Relaxed structures from a DFT study of an ordered monolayer of the phosphonic acid C12H27O3P (R-PO(OH)2 → RPO3H* + ½ H2, R = dodecyl) on bare NiAl(110)

They can include metastable forms, forms that only their symmetry keeps from distorting, and reference structures, such as a clean host or a free molecule. Many lattices were held, and may come from another functional. Learned potentials proposed many of the starting structures, and made any amorphous part.

A slab (8 Al, 12 C, 26 H, 8 Ni, 3 O and 1 P atoms), relaxed in rev-vdW-DF2 with the first 8 atoms held:
58
Lattice="-2.8575 4.0411 0 -2.8575 -4.0411 0 0 0 42" pbc="T T F"
Ni -2.857 -2.02 1
Al -4.286 0 1
Al -1.429 0 1
Ni -2.857 2.021 1
Al -1.429 -2.021 3.021
Ni -2.857 0 3.021
Ni 0 0 3.021
Al -1.429 2.021 3.021
Al -4.288 -0.003 5.009
Al -1.427 -0.001 5.019
Ni -2.857 -2.022 5.112
Ni -2.86 2.018 5.054
Ni -2.867 -0.001 6.888
Ni -2.848 4.027 6.891
Al -4.266 2.014 7.374
Al -1.447 2.007 7.387
O -4.141 -2.067 9.291
O -1.572 -1.999 9.251
H -2.593 0.483 9.905
P -2.846 -1.719 10.061
O -2.849 -0.209 10.569
H -2.813 -3.708 11.296
C -2.826 -2.643 11.596
H -3.56 1.631 11.927
H -3.79 -2.461 12.106
C -4.494 1.722 12.507
H -1.702 -1.271 12.848
H -4.557 -0.261 13.367
C -4.43 0.784 13.713
H -2.288 0.568 13.831
H -2.427 -3.053 14.388
C -3.119 0.888 14.49
H -2.913 1.945 14.745
H -3.443 -0.984 15.526
H -1.017 -0.49 15.75
C -3.109 0.046 15.766
C -1.741 -0.021 16.443
H -3.857 0.448 16.477
H -1.365 1.005 16.623
H -2.192 -1.796 17.596
H -2.564 2.546 17.686
C -1.752 -0.792 17.762
C -3.223 3.094 18.387
H -2.427 -0.284 18.479
H -5.621 0.053 18.513
H -3.717 1.383 19.615
H -1.212 1.627 19.665
C -3.243 2.377 19.736
H -1.036 -1.106 20.437
C -1.857 2.205 20.356
H -4.231 -0.844 20.455
H -2.366 0.529 21.619
H -2.69 -3.272 21.665
C -1.882 1.519 21.722
C -3.347 -2.69 22.331
H -2.524 2.1 22.409
H -2.866 -1.71 22.493
H -3.386 -3.206 23.303

A slab (8 Al, 12 C, 26 H, 8 Ni, 3 O and 1 P atoms), relaxed in rev-vdW-DF2 with the first 8 atoms held:
58
Lattice="-2.8575 4.0411 0 -2.8575 -4.0411 0 0 0 42" pbc="T T F"
Ni -2.857 -2.02 1
Al -4.286 0 1
Al -1.429 0 1
Ni -2.857 2.021 1
Al -1.429 -2.021 3.021
Ni -2.857 0 3.021
Ni 0 0 3.021
Al -1.429 2.021 3.021
Al -4.286 0.002 5.018
Al -1.431 0.004 5.006
Ni -2.857 -2.017 5.108
Ni -2.859 2.024 5.055
Ni -2.846 0.017 6.888
Ni -0.016 0.005 6.885
Al -4.269 2.028 7.359
Al -1.453 2.04 7.38
O -1.574 -2.056 9.233
O -4.147 -1.954 9.286
H -2.574 3.581 9.933
P -2.849 -2.303 10.053
O -2.861 -3.806 10.582
H -2.744 -0.282 11.2
C -2.813 -1.328 11.554
H -3.574 2.312 11.926
H -3.793 -1.43 12.054
C -1.655 -1.658 12.502
H -4.677 1.394 12.966
H -1.394 0.4 13.09
C -1.502 -0.587 13.581
H -5.098 -0.846 13.915
H -2.435 -0.529 14.177
C -3.173 3.227 14.514
H -3.258 2.234 14.997
H -2.987 -2.779 15.094
C -0.195 0.27 15.584
H -3.781 0.071 15.927
H -1.127 0.296 16.183
C -4.717 0.092 16.521
H -4.779 -0.895 17.019
H -1.7 -1.862 17.076
C -4.622 1.193 17.577
H -2.498 1.005 17.941
H -2.704 -2.823 18.164
C -3.438 1.025 18.527
H -3.503 0.037 19.024
H -3.268 3.11 19.089
C -3.353 2.123 19.586
H -4.097 -2.151 19.983
H -1.445 -1.885 20.156
C -2.187 1.939 20.557
H -4.838 -0.019 21.096
H -2.283 0.96 21.064
C -4.94 -0.995 21.607
H -2.815 -1.248 22.026
H -3.03 3.101 22.176
C -3.773 -1.201 22.572
H -3.882 -2.147 23.128
H -3.7 -0.383 23.305

A slab (8 Al, 12 C, 26 H, 8 Ni, 3 O and 1 P atoms), relaxed in rev-vdW-DF2 with the first 8 atoms held:
58
Lattice="-2.8575 4.0411 0 -2.8575 -4.0411 0 0 0 42" pbc="T T F"
Ni -2.857 -2.02 1
Al -4.286 0 1
Al -1.429 0 1
Ni -2.857 2.021 1
Al -1.429 -2.021 3.021
Ni -2.857 0 3.021
Ni 0 0 3.021
Al -1.429 2.021 3.021
Al -4.286 -0.001 5.007
Al -1.426 0 5.02
Ni -2.856 -2.021 5.11
Ni -2.857 2.019 5.055
Ni -5.7 -0.014 6.89
Ni -2.868 -0.002 6.887
Al -4.264 2.016 7.373
Al -1.446 2.003 7.385
O -1.567 -1.997 9.25
O -4.138 -2.079 9.285
H -2.623 0.46 9.933
P -2.846 -1.741 10.063
O -2.856 -0.24 10.597
H -2.747 -3.762 11.218
C -2.825 -2.714 11.567
H -3.592 1.738 11.966
H -3.812 -2.613 12.052
C -1.681 -2.375 12.529
H -1.858 -1.383 12.984
H -4.287 -0.388 13.132
C -4.394 0.602 13.616
H -2.274 0.864 13.95
H -2.469 -3.492 14.213
C -3.206 0.831 14.549
H -3.291 1.824 15.032
H -3.021 -1.245 15.128
C -3.086 -0.254 15.62
H -0.957 -0.054 15.965
H -4.018 -0.279 16.218
C -1.893 -0.078 16.557
H -1.73 -2.166 17.111
H -1.956 0.908 17.058
C -1.799 -1.18 17.612
H -2.534 3.06 17.991
H -2.742 -1.208 18.195
C -3.479 3.03 18.57
H -0.694 -0.026 19.071
H -3.303 0.944 19.126
C -3.393 1.929 19.626
H -4.141 -1.872 20.04
H -4.346 1.89 20.19
C -2.236 2.117 20.605
H -2.337 3.098 21.108
H -2.017 0.038 21.154
C -2.139 1.014 21.659
H -2.882 -2.749 22.12
H -3.096 0.951 22.21
C -0.993 1.237 22.645
H -3.979 -1.858 23.195
H -0.926 0.424 23.385

A slab (20 Al, 24 C, 52 H, 20 Ni, 6 O and 2 P atoms), relaxed in rev-vdW-DF2 with the first 20 atoms held:
124
Lattice="-8.5724 8.0821 0 -2.8575 -4.0411 0 0 0 42" pbc="T T F"
Ni -2.857 -2.02 1
Al -4.286 0 1
Al -1.429 0 1
Ni -8.572 2.021 1
Ni -5.715 2.021 1
Ni -2.858 2.021 1
Al -10.001 4.041 1
Al -7.144 4.041 1
Al -4.286 4.041 1
Ni -8.572 6.062 1
Al -4.286 -2.021 3.021
Al -1.429 -2.021 3.021
Ni -5.715 0 3.021
Ni -2.857 0 3.021
Ni 0 0 3.021
Al -7.144 2.021 3.021
Al -4.286 2.021 3.021
Ni -8.572 4.041 3.021
Ni -5.715 4.041 3.021
Al -7.144 6.062 3.021
Ni -2.859 -2.02 5.037
Al -1.432 0 5.011
Ni -8.588 2.02 5.036
Ni -5.693 2.018 5.024
Al -7.134 4.036 5.02
Al -4.29 4.043 5.013
Al -4.286 -0.007 5.059
Ni -2.856 2.017 5.145
Al -10.004 4.046 5.053
Ni -8.581 6.064 5.13
Ni -5.767 -0.021 6.913
Ni -2.809 -0.025 6.922
Ni -0.051 0.016 6.916
Ni -5.698 4.031 6.923
Ni -8.529 4.056 6.905
Al -7.135 2.019 7.15
Al -7.087 6.086 7.312
Al -4.268 -2.01 7.43
Al -4.348 1.971 7.389
Al -10.016 6.034 7.473
O -7.172 6.167 9.16
O -4.524 -1.901 9.291
O -4.236 1.954 9.292
O -9.725 5.901 9.394
H -5.469 0.497 9.982
P -2.966 2.357 10.082
H -10.929 4.436 10.079
P -8.392 6.289 10.081
O -5.893 -0.171 10.584
O -8.447 7.77 10.669
H -8.146 4.206 11.12
H -2.944 0.328 11.207
H -5.961 5.591 11.334
C -8.092 5.241 11.509
C -2.944 1.371 11.577
H -3.685 -2.308 11.828
H -3.896 1.523 12.115
C -6.715 5.518 12.138
H -8.914 5.361 12.237
C -1.722 1.621 12.466
H -9.595 2.46 12.645
H -6.242 3.46 12.608
H -1.482 -0.481 12.878
H -7.013 0.776 12.914
H -4.701 -1.469 13.014
C -6.271 4.438 13.128
C -1.476 0.471 13.442
H -10.772 4.745 13.402
C -7.754 0.696 13.732
H -7.02 4.338 13.939
C -2.997 -3.428 14.165
H -2.305 0.405 14.174
H -7.78 1.687 14.226
H -4.392 2.693 14.25
H -8.42 6.579 14.537
H -5.165 0.053 14.563
H -2.98 -2.481 14.738
C -4.43 3.686 14.741
H -9.089 3.707 14.936
C -8.375 7.534 15.098
C -5.924 -0.047 15.366
H -5.183 3.593 15.549
C -9.854 3.649 15.737
H -0.574 -0.625 15.89
H -5.963 0.939 15.867
H -2.616 1.938 15.87
H -3.338 -0.799 16.17
H -6.66 5.595 16.18
H -9.806 4.62 16.267
C -5.473 -1.112 16.366
H -7.341 2.756 16.54
C -9.485 2.528 16.706
C -4.094 -0.861 16.978
H -3.365 2.856 17.179
C -8.108 2.724 17.34
H -3.73 -2.934 17.473
H -4.082 0.127 17.477
H -7.394 6.509 17.503
H -1.541 -1.717 17.771
H -8.07 3.714 17.834
H -7.784 0.648 17.861
C -3.685 -1.947 17.974
H -5.598 1.886 18.162
C -7.738 1.64 18.351
C -2.295 -1.755 18.582
H -4.433 -1.991 18.791
C -6.355 1.837 18.971
H -2.244 -0.773 19.09
H -10.531 4.245 19.056
H -8.5 1.616 19.156
H -6.018 -0.244 19.444
H -8.323 5.453 19.415
H -6.314 2.819 19.481
C -10.488 5.223 19.571
H -3.805 0.971 19.754
C -5.964 0.735 19.956
C -9.105 5.419 20.192
H -2.68 -2.904 20.37
C -4.569 0.932 20.548
H -6.712 0.694 20.769
H -9.053 6.367 20.752
H -8.85 4.603 20.886
H -4.507 1.879 21.11
H -4.296 0.116 21.235

A slab (20 Al, 24 C, 52 H, 20 Ni, 6 O and 2 P atoms), relaxed in rev-vdW-DF2 with the first 20 atoms held:
124
Lattice="-8.5724 8.0821 0 -2.8575 -4.0411 0 0 0 42" pbc="T T F"
Ni -2.857 -2.02 1
Al -4.286 0 1
Al -1.429 0 1
Ni -8.572 2.021 1
Ni -5.715 2.021 1
Ni -2.858 2.021 1
Al -10.001 4.041 1
Al -7.144 4.041 1
Al -4.286 4.041 1
Ni -8.572 6.062 1
Al -4.286 -2.021 3.021
Al -1.429 -2.021 3.021
Ni -5.715 0 3.021
Ni -2.857 0 3.021
Ni 0 0 3.021
Al -7.144 2.021 3.021
Al -4.286 2.021 3.021
Ni -8.572 4.041 3.021
Ni -5.715 4.041 3.021
Al -7.144 6.062 3.021
Al -4.288 0.005 5.016
Al -1.423 -0.003 5.046
Ni -5.735 2.02 5.028
Ni -2.837 2.021 5.023
Al -10.004 4.042 5.023
Al -4.284 4.038 5.02
Ni -8.575 6.064 5.038
Ni -2.847 -2.021 5.132
Ni -8.58 2.025 5.145
Al -7.148 4.047 5.051
Ni -5.708 -0.006 6.913
Ni -2.882 -0.018 6.904
Ni -11.404 4.026 6.927
Ni -5.685 4.049 6.91
Ni -8.614 4.069 6.926
Al -4.281 2.016 7.14
Al -4.339 -2.052 7.358
Al -7.084 2.041 7.351
Al -7.164 6.054 7.438
Al -9.992 6.071 7.501
O -7.182 1.982 9.215
O -4.27 -2.035 9.259
O -6.889 5.951 9.329
O -1.716 -1.875 9.385
H -2.581 0.663 9.782
H -8.125 4.453 9.937
P -3.048 -1.511 10.064
P -8.428 2.25 10.069
O -3.152 0.053 10.327
O -8.408 3.759 10.589
H -5.612 3.358 10.738
H -0.526 -0.223 11.134
H -6.841 -0.171 11.191
C -5.042 3.906 11.508
C -8.372 1.324 11.602
C -3.21 -2.17 11.725
H -10.366 4.286 11.724
C -2.872 -3.651 11.897
H -4.262 -1.968 12.005
H -6.542 5.395 12.004
H -5.306 1.175 12.246
H -7.733 1.891 12.301
H -2.585 -1.548 12.387
H -3.712 1.698 12.777
H -8.911 5.881 12.796
C -5.229 3.253 12.881
C -4.792 1.794 13.005
H -6.299 3.329 13.158
C -0.388 -0.092 13.3
H -1.484 0 13.442
H -7.411 6.514 13.482
H -4.689 3.853 13.64
C -8.512 6.559 13.576
H -5.173 -0.847 13.918
H -2.794 -3.459 14.053
C -5.08 1.26 14.411
H -8.884 3.94 14.432
H -3.584 -0.306 14.473
H -6.163 1.368 14.621
C -4.671 -0.191 14.654
H -7.338 4.543 15.038
C -8.898 6.038 14.958
H -1.425 -1.983 15.087
H -4.572 1.907 15.154
C -8.433 4.603 15.197
H -2.202 1.255 15.62
H -8.469 6.7 15.735
C -5.004 -0.668 16.069
H -8.774 1.973 16.075
H -3.492 -2.212 16.196
H -6.094 -0.563 16.24
C -4.584 -2.109 16.355
H -7.21 2.571 16.642
C -8.764 4.076 16.592
H -4.52 0.006 16.804
C -8.301 2.639 16.824
H -9.857 4.144 16.76
H -2.109 -0.652 17.354
H -8.302 4.737 17.351
H -5.759 4.058 17.736
C -2.076 1.474 17.771
H -0.546 -0.051 17.914
H -3.169 1.564 17.923
C -1.638 0.042 18.078
C -8.612 2.126 18.23
H -7.054 0.625 18.294
H -6.846 6.234 18.41
H -4.469 -1.878 18.502
C -5.287 4.733 18.477
H -8.143 2.797 18.974
H -1.968 -2.551 19.087
H -5.558 2.103 19.395
C -1.972 -0.407 19.501
H -3.063 -0.32 19.661
H -8.993 6.154 19.7
C -1.516 -1.836 19.795
C -5.594 4.229 19.888
H -4.019 2.727 20.029
C -5.114 2.798 20.128
H -6.683 4.296 20.067
H -1.503 0.289 20.22
H -7.981 0.866 20.624
H -1.79 -2.152 20.814
H -5.384 2.441 21.134

A slab (20 Al, 24 C, 52 H, 20 Ni, 6 O and 2 P atoms), relaxed in rev-vdW-DF2 with the first 20 atoms held:
124
Lattice="2.8575 8.0821 0 -5.7149 4.0411 0 0 0 42" pbc="T T F"
Ni -2.857 2.021 1
Ni 0 2.021 1
Al -4.286 4.041 1
Al -1.429 4.041 1
Al 1.429 4.041 1
Ni -2.857 6.062 1
Ni 0 6.062 1
Al -1.429 8.082 1
Al 1.429 8.082 1
Ni -2.858 10.103 1
Ni 0 0 3.021
Al -1.429 2.021 3.021
Ni -2.857 4.041 3.021
Ni 0 4.041 3.021
Al -4.286 6.062 3.021
Al -1.429 6.062 3.021
Al 1.429 6.062 3.021
Ni -2.857 8.082 3.021
Ni 0 8.082 3.021
Al -1.429 10.103 3.021
Ni -2.841 2.017 5.005
Al -4.27 4.035 5.011
Al -1.445 4.035 5.024
Al 1.414 4.041 5.046
Al -1.426 8.08 5.004
Al 1.438 8.078 5.032
Ni -2.865 10.096 5.012
Ni 0.005 2.009 5.125
Ni -2.864 6.061 5.101
Ni -0.015 6.06 5.137
Ni -5.664 4.037 6.896
Ni -2.86 4.03 6.945
Ni -0.078 4.023 6.911
Ni -2.832 8.083 6.891
Ni 0.004 8.085 6.886
Al -1.409 10.085 7.128
Al 1.481 6.046 7.346
Al -4.271 6.108 7.397
Al -1.462 6.06 7.415
Al -1.479 1.995 7.491
H -2.22 11.594 9.054
O 1.269 6.056 9.188
O -1.274 6.244 9.249
O -4.472 6.219 9.271
O -1.244 1.687 9.405
P 0.162 1.374 10.011
O -5.233 3.862 9.988
P 0.038 6.426 10.036
H 0.54 8.604 10.041
O 0.147 7.892 10.632
H -3.933 8.315 11.179
H -0.735 4.591 11.256
C -0.032 5.406 11.507
C 0.19 1.633 11.791
H -3.415 6.134 11.829
H -2.988 10.514 11.834
H -0.172 2.646 12.023
H -3.781 4.418 11.977
C 1.3 4.834 12.002
H -0.538 0.915 12.212
C -4.103 5.419 12.315
H -0.515 6.015 12.286
H -1.808 8.403 12.511
C -3.404 9.849 12.61
H 1.053 4.098 12.788
C -2.29 9.039 13.279
H -0.654 10.466 13.292
H 1.811 6.45 13.364
H -1.888 6.13 13.626
H -2.088 4.376 13.662
C -3.916 5.497 13.833
H 0.242 8.231 14.003
H -2.758 8.348 14.009
C -1.21 9.831 14.009
C -2.429 5.316 14.141
H -4.27 6.472 14.223
H -4.521 4.719 14.333
C -0.242 8.9 14.742
H -1.68 10.517 14.743
H -1.403 2.158 14.897
H 0.047 5.881 15.084
H -0.21 4.136 15.18
H -0.827 8.242 15.415
C -2.026 1.529 15.563
C -1.975 5.309 15.596
H 2.236 7.967 15.626
C -0.46 5.095 15.677
H -2.243 6.269 16.079
H -2.498 4.517 16.162
H -2.513 2.224 16.275
C 1.726 8.646 16.339
H -3.576 9.687 16.534
H 0.535 1.924 16.582
H -3.862 7.942 16.575
H 1.093 7.998 16.975
C 1.63 4.847 17.109
C 0.119 5.086 17.089
C -0.089 1.261 17.212
H -4.376 3.679 17.246
H -0.108 6.048 17.587
H -0.382 4.305 17.692
H -0.604 1.923 17.935
C -4.899 4.334 17.973
H -1.768 7.636 17.991
H -1.47 9.379 18.016
H -3.283 5.74 18.244
C -3.502 8.82 18.519
C -1.996 8.564 18.552
H -2.663 11.742 18.594
H -2.386 3.435 18.814
C -3.867 5.031 18.858
H 1.995 5.723 19.053
H -4.02 8.025 19.087
H 0.346 7.285 19.503
H 0.606 9.045 19.504
C -2.918 4.057 19.553
H -4.394 5.643 19.615
C 0.072 8.224 20.011
C -1.439 8.445 19.971
H -3.467 3.376 20.224
H -2.159 4.583 20.154
H -1.951 7.613 20.49
H -1.699 9.359 20.537
H 0.449 8.166 21.044

A slab (20 Al, 24 C, 52 H, 20 Ni, 6 O and 2 P atoms), relaxed in rev-vdW-DF2 with the first 20 atoms held:
124
Lattice="2.8575 8.0821 0 -5.7149 4.0411 0 0 0 42" pbc="T T F"
Ni -2.857 2.021 1
Ni 0 2.021 1
Al -4.286 4.041 1
Al -1.429 4.041 1
Al 1.429 4.041 1
Ni -2.857 6.062 1
Ni 0 6.062 1
Al -1.429 8.082 1
Al 1.429 8.082 1
Ni -2.858 10.103 1
Ni 0 0 3.021
Al -1.429 2.021 3.021
Ni -2.857 4.041 3.021
Ni 0 4.041 3.021
Al -4.286 6.062 3.021
Al -1.429 6.062 3.021
Al 1.429 6.062 3.021
Ni -2.857 8.082 3.021
Ni 0 8.082 3.021
Al -1.429 10.103 3.021
Al -4.293 4.033 5.036
Al -1.429 4.039 5.031
Al 1.422 4.043 5.016
Ni -0.004 6.067 5.024
Al -1.431 8.087 5.045
Al 1.444 8.08 5.009
Ni -2.845 10.103 5.003
Ni -0.008 2.018 5.095
Ni -2.875 6.06 5.131
Ni 0.008 10.095 5.083
Ni -2.864 3.991 6.909
Ni 0.001 4.037 6.927
Ni -2.885 8.114 6.902
Ni 0.052 8.131 6.895
Ni 2.842 8.061 6.932
Al -1.385 6.066 7.239
Al 1.435 6.061 7.156
Al -4.318 6.036 7.336
Al -1.402 2.051 7.496
Al -1.486 10.098 7.598
O -1.6 6.409 9.109
O -4.093 5.879 9.184
O -1.585 2.097 9.444
O -1.252 9.822 9.508
H -0.42 7.302 9.605
H -1.991 3.774 9.887
O 0.362 7.851 9.941
P -2.783 5.877 9.968
P 0.104 9.404 10.114
O -2.38 4.454 10.515
H -3.821 8.657 10.573
H 0.69 3.462 11.168
C -4.043 7.954 11.397
C -2.986 6.843 11.463
H -1.991 7.244 11.724
C 0.22 9.466 11.928
H 0.353 6.274 12.07
H 1.121 8.841 12.08
H -4.242 3.827 12.199
H -3.247 6.126 12.259
H -0.627 8.835 12.254
H -1.798 3.326 12.428
C 1.634 4.655 12.734
C -2.542 2.619 12.825
H -3.144 9.275 12.845
C 0.444 5.592 12.936
H -0.49 4.997 12.966
C -3.855 3.347 13.117
H -1.762 10.693 13.43
H -4.077 7.958 13.56
H 0.443 1.695 13.708
H -2.138 2.26 13.791
H -1.132 7.668 13.847
H -2.844 5.061 13.968
H 1.407 7.14 14.087
C -3.666 4.371 14.239
C 0.593 6.402 14.228
C -4.91 5.183 14.599
C -0.669 7.128 14.694
H -0.013 0.452 14.882
H 0.936 5.732 15.041
H -1.42 6.386 15.022
H -3.313 3.842 15.146
H -0.544 3.513 15.313
H -2.096 9.4 15.404
H -3.844 6.857 15.461
H 0.373 8.84 15.492
C -4.656 6.161 15.749
C -0.4 8.12 15.825
C -0.169 2.925 16.175
C -1.638 8.894 16.278
H -0.985 2.227 16.446
H -4.272 5.597 16.621
H 0.038 7.584 16.689
H -2.399 8.185 16.652
H -1.587 5.163 16.945
H -3.452 2.573 16.968
H -3.079 11.158 16.998
H 0.888 4.59 17.065
C 0.099 3.868 17.35
C -1.333 9.93 17.36
C -1.145 4.631 17.81
C -2.565 10.685 17.859
H -1.911 3.906 18.146
H 0.508 3.287 18.2
H -0.839 9.43 18.216
H -3.287 9.967 18.292
H -1.115 0.9 18.538
H -4.354 4.376 18.463
H -2.563 6.904 18.465
H -0.1 6.353 18.599
C -5.089 3.675 18.898
C -0.876 5.638 18.93
C -2.125 6.414 19.355
C 2.26 8.494 19.382
H -2.89 5.702 19.717
H -0.452 5.112 19.808
H -1.724 11.283 19.76
H 1.535 7.828 19.877
H -0.32 1.198 20.104
H -1.103 8.197 20.094
C -1.853 7.463 20.433
H -2.767 8.018 20.697
H -1.466 6.997 21.354
